Simulation summary

## (100) surface of CuAl2 (θ) with one C atom per periodic cell adsorbed on its terminating Al plane, terminated with the top layer 1.09 Å above the next ((Al)) layer, surface cell area 115 Å²
r2SCAN results
remark: the bare face reconstructs in this cell
mean Al-C bond length between added atoms and the substrate: 2.04 Å

## CsCl-type IrAl(110) + 7.9 C/nm² (random deposition, annealed), mean of 2 realizations, slab cross-section 101 Å²
r2SCAN results
mean Al-C bond length between added atoms and the substrate: 2.04 Å
mean Ir-C bond length between added atoms and the substrate: 2.12 Å